First-principles data

r2SCAN meta-GGA run on AlGa5Rh6 in Immm, No. 71 finished: zz component of the Al electric-field-gradient tensor in its principal axis system = 0.01 ×10²¹ V/m²
r2SCAN meta-GGA run on Co3Hf2Ni4 in Fmmm, No. 69 finished: average volume per atom = 12.6 Å3/atom